| Formula | Space group | Theory | Remark | Formation energy from the elements [eV per atom] |
|---|---|---|---|---|
| rhombohedral LiNdSe2 | R-3m, No. 166 | r²SCAN | doubtful: the cells may be in different spin or electronic states, so their differences needn't come from the stated change | -1.93 |
| WSn4C5 | P3m1 | optB88-vdW | - | 0.85 |
| tetragonal NbWAu8 | P4/m, No. 83 | MACE-MPA-0 (machine-learned potential) | - | 0.18 |
| triclinic PdSe6Br2 | P-1, No. 2 | LDA | doubtful: it includes the strain energy of another functional's geometry | -0.19 |